{"formula": "CsNaO2Cl", "sg": "Cm", "xc": "r²SCAN", "mean Na-site bond distance (CN = 7) [Å]": 2.694}